formula	system	functional	remark	EB(Si 2p3/2) (adsorbate-free surface E_vac = 0, calibrated to one experimental line) [eV]	ΔBE(Si 2p3/2) vs. the substrate peak [eV]
bare β-Si3N4(0001)	surface Si atom (bonded to 3 N, and to F of the adsorbate; 0.2 Å below the adsorbate-free surface's top heavy atom) beside reacted CF4 (split into CF2 (on N) and 2 × F (on Si)), coverage 0.67 per nm²	HSE06 ΔSCF on r²SCAN+rVV10 geometries	its lab check passed, but had no case like this; the surface is metastable, as it has a lower form; other products may be lower	106.73	-0.09